Calculated properties

P substituting for Ti at the (011) twin boundary in C54 TiSi2, 0.88 solute atoms per nm², with a the shortest axis and c the longest; r²SCAN (remark: not checked against measurements); segregation energy from the same sort of site in bulk TiSi<sub>2</sub> (negative if bound) at the most stable site: -0.84 eV